Computed values

MS-PBEl run on tetragonal Mg₂CdZn₂Te₅ (I4̄m2) finished: atomic volume = 32.4 Å³/atom
LC-ωPBE run on monoclinic GeSi₇ (Cm), -0.8% equibiaxial strain in (001) finished: min. optical phonon freq. at Γ (imag. as negative) = 108.4 cm-1
TPSSh run on cubic MgTiRhIn (F4̄3m) finished: calculated lowest direct band-gap energy E_dir = 1.594 eV
r2SCAN meta-GGA run on monoclinic CaRuCdH₆ (Cm) (remark: without LO-TO splitting) finished: highest phonon wavenumber at q = 0 (without LO–TO splitting) = 1926 cm-1